DFT results

With DFT (r2SCAN), we obtain for the orthorhombic GaVO4 (112) surface (space group Cmcm) (terminated by 2 O over O) a surface energy of 0.59 J/m².